crystal; case; functional; remark; result
gas-phase reaction AgMe → Ag + Me; -; a collision-limit estimate on r2SCAN-D4//PBE0-D3(BJ); not checked against measurements; "log10 k∞ (s⁻¹), upper bound, 200 °C -3.3; log10 k∞ (s⁻¹), upper bound, 300 °C 0.1; log10 k∞ (s⁻¹), upper bound, 400 °C 2.5"
SiI4 adsorbed on α-cristobalite SiO2(101) with 4.9 single silanols per nm²; coverage 0.61 per nm², intact; rev-vdW-DF2//r2SCAN+rVV10; the same calculation in r2SCAN+rVV10 missed its lab check; adsorption energy (negative if bound) -0.54 eV